Simulation summary

According to r²SCAN, a Ga atom (bonded to 4 O; 3.58 Å from the defect) at interstitial H (charge -1; as H on metal; nearest metals In at 1.8 Å, Zn at 1.9 Å, Zn at 2.1 Å, Zn at 2.3 Å and In at 3.2 Å) in amorphous phase of InGaZnO4 (3 K/ps quench) (remark: such values missed their lab check; a learned potential made the glass; usually not the lowest form at this charge; includes a lasting rearrangement of the glass) has a gallium-71 quadrupolar coupling C_Q of 17.3 MHz and a quadrupole asymmetry parameter η of 0.39.
At the r2SCAN with semicore states level, a Ga atom (bonded to 4 O at 1.82 to 1.87 Å) in amorphous In-Ga-Zn oxide (In:Ga:Zn = 2:2:1) (defect-free, quenched sample 3) (remark: such values missed their lab check; a learned potential made the glass) shows a gallium-71 quadrupolar coupling C_Q of -13.7 MHz.
At the r²SCAN level, a Ga atom (bonded to 4 O; 3.80 Å from the defect) at an O vacancy holding one H (charge -1; as H on metal; the missing O was bonded to 4 Ga; nearest metals Ga at 1.9 Å, Ga at 2.1 Å, Ga at 2.2 Å, Ga at 2.3 Å and Ga at 3.2 Å) in Ga2O3 (amorphous) (remark: such values missed their lab check; a learned potential made the glass; metals trap two of the electrons, and in HSE06 such forms are almost never as stable as charge +1) shows a gallium-71 quadrupolar coupling C_Q of -18.1 MHz and a quadrupole asymmetry parameter η of 0.32.
According to r²SCAN, a Ga atom (bonded to 4 O; to 5 O without the defect; 2.51 Å from the defect) at an O vacancy (charge +2; the missing O was bonded to 2 In and 1 Ga; nearest metals Ga at 2.5 Å, In at 2.5 Å, In at 2.6 Å, Ga at 2.7 Å and In at 3.4 Å) in amorphous In-Ga-O with In:Ga = 1:1 (remark: such values missed their lab check; a learned potential made the glass) has a gallium-71 quadrupolar coupling C_Q of 16.5 MHz and a quadrupole asymmetry parameter η of 0.80.
According to HSE06 on r2SCAN geometries, a Ga atom (bonded to 4 O; 2.85 Å from the defect) at an O vacancy holding two H (charge +2; as one H on metal and a hydroxyl; the missing O was bonded to 1 In, 2 Ga and 1 Zn; nearest metals Zn at 1.8 Å, In at 2.0 Å, Ga at 2.4 Å, Ga at 2.8 Å and Ga at 3.2 Å) in amorphous In-Ga-Zn oxide (In:Ga:Zn = 1:2:1) (remark: such values missed their lab check; a learned potential made the glass; includes a lasting rearrangement of the glass) has a gallium-71 quadrupolar coupling C_Q of 17.7 MHz.
At the LAK on r2SCAN geometries level, a Ga atom (bonded to 4 O; 3.45 Å from the defect) at an O vacancy holding one H (charge -1; as H on metal; the missing O was bonded to 2 In and 1 Zn; nearest metals In at 1.7 Å, In at 2.1 Å, Zn at 2.1 Å, In at 3.4 Å and In at 3.5 Å) in amorphous In-Ga-Zn oxide (In:Ga:Zn = 4:2:3) (remark: such values missed their lab check; a learned potential made the glass; metals trap two of the electrons, and in HSE06 such forms are almost never as stable as charge +1) shows a gallium-71 quadrupolar coupling C_Q of -9.7 MHz.
At the r²SCAN level, a Ga atom (bonded to 4 O; to 5 O without the defect; 1.70 Å from the defect) at an O vacancy (charge 0; the missing O was bonded to 2 In and 2 Ga; nearest metals Ga at 1.5 Å, Ga at 1.7 Å, In at 2.3 Å, In at 2.4 Å and Ga at 3.4 Å) in a-InGaZnO (In:Ga:Zn = 4:1:1) (remark: such values missed their lab check; a learned potential made the glass; the structure isn't a minimum in HSE06) shows a gallium-71 quadrupolar coupling C_Q of 15.4 MHz and a quadrupole asymmetry parameter η of 0.38.
According to HSE06 on r2SCAN geometries, a Ga atom (bonded to 4 O; to 5 O without the defect; 2.27 Å from the defect) at an O vacancy (charge +2; the missing O was bonded to 3 Ga and 1 Zn; nearest metals Ga at 2.1 Å, Ga at 2.3 Å, Ga at 2.8 Å, Zn at 2.9 Å and Ga at 3.1 Å) in amorphous Ga-Zn-O with Ga:Zn = 5:1 (remark: such values missed their lab check; a learned potential made the glass; includes a lasting rearrangement of the glass) has a gallium-71 quadrupolar coupling C_Q of 15.2 MHz.
According to r²SCAN, a Ga atom (bonded to 4 O; 3.81 Å from the defect) at an O vacancy (charge +2; the missing O was bonded to 1 In and 2 Ga; nearest metals Ga at 2.3 Å, In at 2.3 Å, Ga at 2.8 Å, Ga at 3.2 Å and Ga at 3.2 Å) in amorphous In-Ga-Zn oxide (In:Ga:Zn = 1:3:2) (remark: such values missed their lab check; a learned potential made the glass; the sign means little, as η is near 1) has a gallium-71 quadrupolar coupling C_Q of 18.0 MHz and a quadrupole asymmetry parameter η of 0.97.